Simulation summary

Calculations on interstitial H in PrCu4Al (P-6m2) with r2SCAN (remark: 4f moments left out) yield a binding energy of one added H atom of 0.28 eV, a volume that one added H atom takes up of 2.0 Å³ and a change of the cell's net moment with one H atom added of 0.00 μB.
With r²SCAN+rVV10, we obtain for interstitial H in Hg3CdTe4 (P-43m) a binding energy of one added H atom of -1.35 eV, a volume that one added H atom takes up of 25.5 Å³ and a change of the cell's net moment with one H atom added of 0.00 μB.
With r2SCAN, we obtain for interstitial H in anticotunnite Mg2Si (remark: in a cell of 24 atoms) a binding energy of one added H atom of -0.47 eV and a volume that one added H atom takes up of 4.8 Å³.
Calculations on interstitial H in MnFe6Co (R-3m) with r2SCAN yield a binding energy of one added H atom of -0.07 eV, a volume that one added H atom takes up of 2.0 Å³, a change of the cell's net moment with one H atom added of -0.14 μB and a net moment lost on adding one H atom of 0.14 μB.
Calculations on interstitial H in NaPrSe2 (R-3m) with r²SCAN+rVV10 (remark: 4f moments left out) yield a binding energy of one added H atom of -1.67 eV, a volume that one added H atom takes up of 0.0 Å³ and a change of the cell's net moment with one H atom added of 1 μB.
With r2SCAN, we obtain for interstitial H in RbAg3Al2 (Cmcm) (remark: in a cell of 12 atoms) a binding energy of one added H atom of -0.24 eV and a volume that one added H atom takes up of 1.1 Å³.
With r2SCAN, we obtain for interstitial H in Zr3PbO (Cmcm) a binding energy of one added H atom of 0.43 eV, a volume that one added H atom takes up of 1.0 Å³ and a change of the cell's net moment with one H atom added of 0.00 μB.
Calculations on interstitial H in SmRuGe (P4/nmm) with r2SCAN (remark: 4f moments left out) yield a binding energy of one added H atom of 0.53 eV, a volume that one added H atom takes up of 1.9 Å³ and a change of the cell's net moment with one H atom added of 0.00 μB.
Calculations on interstitial H in Li5As4 (C2/m) with r2SCAN yield a binding energy of one added H atom of -0.48 eV, a volume that one added H atom takes up of 5.3 Å³ and a change of the cell's net moment with one H atom added of 0.00 μB.
Calculations on interstitial H in BaAgIn2Sn (I4mm) with r2SCAN yield a binding energy of one added H atom of -0.44 eV, a volume that one added H atom takes up of 6.1 Å³ and a change of the cell's net moment with one H atom added of 0.00 μB.
Calculations on interstitial H in Sc5Pd3 (P4/mmm) with r2SCAN yield a binding energy of one added H atom of 1.06 eV, a volume that one added H atom takes up of 1.7 Å³ and a change of the cell's net moment with one H atom added of -0.79 μB.
Calculations on interstitial H in Gd2PdGe2 (C2/m) with r2SCAN yield a binding energy of one added H atom of 0.72 eV, a volume that one added H atom takes up of 0.3 Å³ and a change of the cell's net moment with one H atom added of 0.79 μB.
With r2SCAN, we obtain for interstitial H in Ta3W (Immm) a binding energy of one added H atom of 0.27 eV, a volume that one added H atom takes up of 2.5 Å³ and a change of the cell's net moment with one H atom added of 0.00 μB.
With r2SCAN, we obtain for interstitial H in tetragonal WSi2 a binding energy of one added H atom of -1.63 eV, a volume that one added H atom takes up of 3.6 Å³ and a change of the cell's net moment with one H atom added of 0.00 μB.
With r2SCAN, we obtain for interstitial H in TiCu2P (I41/amd) (remark: in a cell of 32 atoms) a binding energy of one added H atom of -0.49 eV and a volume that one added H atom takes up of 2.6 Å³.
With r2SCAN, we obtain for interstitial H in SrNi4Cu8 (I4/mmm) a binding energy of one added H atom of 0.09 eV, a volume that one added H atom takes up of 4.8 Å³ and a change of the cell's net moment with one H atom added of 0.00 μB.
With r2SCAN, we obtain for interstitial H in SrMg11Pd (C2/m) a binding energy of one added H atom of 0.22 eV, a volume that one added H atom takes up of -2.1 Å³ and a change of the cell's net moment with one H atom added of 0.00 μB.
Calculations on interstitial H in HfNb2Mo (Immm) with r2SCAN yield a binding energy of one added H atom of 0.48 eV, a volume that one added H atom takes up of 3.1 Å³ and a change of the cell's net moment with one H atom added of 0.00 μB.
Calculations on interstitial H in BaMg11Al (C2/m) with r2SCAN yield a binding energy of one added H atom of 0.16 eV, a volume that one added H atom takes up of 1.6 Å³ and a change of the cell's net moment with one H atom added of 0.00 μB.
With r2SCAN, we obtain for interstitial H in Pt2Ga2Al (P-3m1) a binding energy of one added H atom of -0.85 eV, a volume that one added H atom takes up of 3.4 Å³ and a change of the cell's net moment with one H atom added of 0.00 μB.
Calculations on interstitial H in Zr3Ni6Al2 (Im-3m) with r2SCAN yield a binding energy of one added H atom of 0.82 eV, a volume that one added H atom takes up of -0.4 Å³ and a change of the cell's net moment with one H atom added of 0.00 μB.
Calculations on interstitial H in DyPdGa (Pnma) with r2SCAN (remark: 4f moments left out) yield a binding energy of one added H atom of 0.17 eV, a volume that one added H atom takes up of 2.5 Å³ and a change of the cell's net moment with one H atom added of 0.00 μB.
With r2SCAN, we obtain for interstitial H in LuPtIn (P-62m) a binding energy of one added H atom of 0.36 eV, a volume that one added H atom takes up of 2.9 Å³ and a change of the cell's net moment with one H atom added of 0.00 μB.
With r2SCAN, we obtain for interstitial H in WMo3 (Fm-3m) (remark: in a cell of 16 atoms) a binding energy of one added H atom of -0.58 eV and a volume that one added H atom takes up of 3.0 Å³.
With r2SCAN, we obtain for interstitial H in BaPtAs (P213) a binding energy of one added H atom of -0.21 eV, a volume that one added H atom takes up of 3.4 Å³ and a change of the cell's net moment with one H atom added of 0.00 μB.
With r2SCAN, we obtain for interstitial H in fcc Al a binding energy of one added H atom of -0.81 eV, a volume that one added H atom takes up of 2.7 Å³ and a change of the cell's net moment with one H atom added of 0.00 μB.
Calculations on interstitial H in rock-salt ScBi (Fm-3m) with r²SCAN+rVV10 yield a binding energy of one added H atom of -0.89 eV and a volume that one added H atom takes up of 2.4 Å³.
With r²SCAN+rVV10, we obtain for interstitial H in NaCl-type DyBi (remark: 4f moments left out) a binding energy of one added H atom of -0.77 eV, a volume that one added H atom takes up of -0.6 Å³ and a change of the cell's net moment with one H atom added of 0.00 μB.
With r2SCAN, we obtain for interstitial H in Y2Ni2Cu15 (R-3m) a binding energy of one added H atom of 0.07 eV, a volume that one added H atom takes up of 2.1 Å³ and a change of the cell's net moment with one H atom added of 0.00 μB.
With r2SCAN, we obtain for interstitial H in HfZr4N5 (I4/m) a binding energy of one added H atom of -1.29 eV, a volume that one added H atom takes up of 3.0 Å³ and a change of the cell's net moment with one H atom added of 0.00 μB.
With r2SCAN, we obtain for interstitial H in TbTi2Ga4 (I4/mmm) (remark: 4f moments left out) a binding energy of one added H atom of 0.15 eV, a volume that one added H atom takes up of 0.1 Å³ and a change of the cell's net moment with one H atom added of 10.10 μB.
With r²SCAN+rVV10, we obtain for interstitial H in BaPt5 (P6/mmm) a binding energy of one added H atom of -0.08 eV, a volume that one added H atom takes up of 4.1 Å³ and a change of the cell's net moment with one H atom added of 0.00 μB.